Nb$_{2}$TiVO$_{8}$ (Cm) / PET-OMat-S (machine-learned potential) / volume: 13.5 Å³/atom